According to r2SCAN+rVV10, a 3-atom Rh cluster on α-cristobalite SiO2(101) with 2.4 OSiMe3 and 2.4 OH per nm² (lowest form found, unreacted with the surface) (remark: this method missed its lab check; an atom lies within the surface; may include a change of the surface itself; rests on an intact structure that is metastable against reacting with the surface; the flat form isn't level) has a −E_form per atom of the adsorbed cluster, relative to isolated adatoms (positive = stable) of 0.86 eV and a ΔE for detaching one adatom to infinite separation on the surface of 1.70 eV.